Calculated properties

LAK on r2SCAN geometries run on a-InGaZnO4 (low density, 5.53 g/cc), O atom (bonded to 1 In and 2 Ga; 3.21 Å from the defect) at interstitial H (charge -1; as H on metal; nearest metals In at 1.8 Å, In at 2.1 Å, Zn at 2.9 Å, In at 3.4 Å and In at 3.5 Å) (remark: such values missed their lab check; a learned potential made the glass; usually not the lowest form at this charge) finished: quadrupole coupling C_Q of ¹⁷O = 5.29 MHz